Simulation summary

Mg2Pb5S7 [C2/m], neutral S vacancy (site 3 of 4), 42-atom cell, from the pure elements / DFT-LDA (remark: doubtful: it includes the strain energy of another functional's geometry) / ΔE_f: 2.35 eV
Y2Pt4InGa3 [P-4m2], neutral Pt vacancy (site 3 of 3), 30-atom cell, from the pure elements / r2SCAN meta-GGA / ΔE_f: 1.94 eV